Simulation summary

r2SCAN gives a Ga atom (bonded to 5 O; 3.97 Å from the defect) at interstitial H (charge -1; as a hydroxyl; nearest metals Ga at 2.4 Å, Ga at 2.5 Å, Ga at 2.6 Å, Ga at 3.1 Å and Ga at 3.2 Å) in a-Ga-Zn-O (cation ratio Ga:Zn = 5:1) (remark: not checked against measurements; a learned potential made the glass; metals trap two of the electrons; includes a lasting rearrangement of the glass; without the cell's charged background, about 0.2 eV higher per unit of positive charge; with the core hole its sign may differ) an initial-state Ga 1s binding-energy shift (relative to its element's mean in the defect-free film) of 0.19 eV and an initial-state Ga 1s binding-energy shift (relative to the same atom without the defect) of -0.04 eV.